First-principles data

neutral OV center in 3C-SiC with a back C atom under (−1, −1, 0)% strain by ΔSCF r2SCAN -> no-phonon line energy 1.172 eV